DFT results

Calculations on a neutral Be interstitial in RbBe4As3 [P4/mmm] (64-atom cell, from the pure elements) with HSE06 (remark: doubtful: it includes the strain energy of another functional's geometry) yield a formation energy E_f of 3.8 eV.
With r2SCAN+rVV10, we obtain for cotunnite-type MnF₂(0 0 1) surface (film thickness 3.4 Å) (remark: not the ground state) a valence band maximum below the vacuum level of 6.0 eV.
With r2SCAN, we obtain for substitutional selenium on the antimony site (Se_{Sb}) in chalcopyrite ZnSiSb₂ (1 of 32 replaced) (remark: doubtful) a substitution energy of 0.3 eV.
Calculations on tetragonal Hf₂Co₂In [P4/mbm, No. 127] with LDA yield a mean density of states in a window of roughly ±0.2 eV centred on EF of 0.851 states/eV per atom.
With HSE06, we obtain for the (100) surface of NiAgCu5 [I4mm] (5.3 Å film) a WF of 4.3 eV.
Calculations on the (100) surface of CoNi3 [Imm2] (6.1 Å film) with MEAM (force field) yield a surface energy γ of 2.0 J/m².
With HISS, we obtain for a thin (001)-oriented layer of Pt₃AgCu₈ (parent-cubic {111} orientation, with a thickness of about 13 Å) a WF of 4.7 eV.
Calculations on trigonal InMnVF₆(112̄0) surface [P312, No. 149] (film thickness 8.2 Å) with PBEsol+U (remark: doubtful: the cells may differ in a second way, such as a distortion that only some of them made, so their differences needn't come from the stated change) yield a calculated energy band gap of 1.7 eV.
With MACE-MPA-0 (machine-learned potential), we obtain for substitutional copper on the germanium site (Cu_{Ge}) in A15 Mo₃Ge (1 of 8 replaced) a substitution energy of 1.0 eV.
Calculations on a thin (001)-oriented layer of RhPt₂ (about 12 Å thick, with nickel in place of the outermost platinum) with LDA yield a mean density of states in a window of roughly ±0.2 eV centred on EF of 1.931 states/eV per atom, a spin polarization near EF of -6.42 % and a maximum local spin moment of 0.615 μ_B.
With PBEsol, we obtain for a neutral Se vacancy in Ga3Se4 [P-43m] (28-atom cell, Se-rich) a formation energy E_f of -0.4 eV.
With r2SCAN+D3(BJ), we obtain for a neutral titanium-on-sodium antisite defect (Ti_{Na}) in trigonal Na₂TiF₆ [P3̄1m, No. 162] (supercell size: 27 atoms, reference: pure elements) (remark: doubtful: the run may have ended in a false, metastable or unconverged electronic or spin state) a formation energy E_f of 0.7 eV.
Calculations on monoclinic NiWO₄(0 1 0) surface [P2/c, No. 13] (film thickness 16.9 Å) with HLE16 (remark: not the ground state) yield a maximum local spin moment of 1.522 μ_B.
Calculations on the neutral nitrogen self-interstitial (Nᵢ) in tetragonal Hf₄TiCN₄ [I4/m, No. 87] (30-atom simulation cell) with HSE06 yield a mean density of states in a window of roughly ±0.4 eV centred on EF of 0.275 states/eV per atom.
With AM05, we obtain for orthorhombic ordered Rb₀.₅Li₀.₅HBr₂ [I222, No. 23] a calculated energy band gap of 4.5 eV.
With r2SCAN, we obtain for orthorhombic TiNiPdSiGe [Imm2, No. 44] a calculated energy band gap of 0.0 eV.